Computed values

OsP2(001)/Cs2PtC2(10-10) heterojunction by r2SCAN+rVV10 with HSE06 band edges -> hole barrier from OsP2 into Cs2PtC2 -0.94 eV, electron barrier from Cs2PtC2 into OsP2 -1.07 eV